First-principles data

Sr3As4 (Fdd2) by r²SCAN+rVV10 and r²SCAN → peak electromechanical coupling k² of the shear thickness mode 1.0 %, maximum e31,f 0.15 C m⁻², largest piezoelectric energy harvesting (PEH) figure of merit 0.2 GPa
CaY2MoO6 (#1) by r²SCAN+U and HSE06 → peak electromechanical coupling k² of the shear thickness mode 2.3 %, maximum e31,f 0.42 C m⁻², largest piezoelectric energy harvesting (PEH) figure of merit 1.5 GPa
SrRuTeO6 (P312) by r²SCAN and HSE06 → peak electromechanical coupling k² of the shear thickness mode 0.3 %, maximum e31,f 0.19 C m⁻², largest piezoelectric energy harvesting (PEH) figure of merit 0.33 GPa
BaSrSi4O4N4 (#1) by r²SCAN → peak electromechanical coupling k² of the shear thickness mode 2.3 %, maximum e31,f 0.43 C m⁻², largest piezoelectric energy harvesting (PEH) figure of merit 1.9 GPa